DFT results

α-cristobalite silica was studied in revPBE (remark: doubtful: it includes the strain energy of another functional's geometry), where its energy of formation equals -2.56 eV per atom. As measured, SiO2 (P41212) has a formation enthalpy of -909 kJ/mol (α-cristobalite, 298 K).
trigonal TiSiC2 (P3m1) was studied in r2SCAN meta-GGA (remark: doubtful: it includes the strain energy of another functional's geometry), where its energy of formation equals -0.29 eV per atom.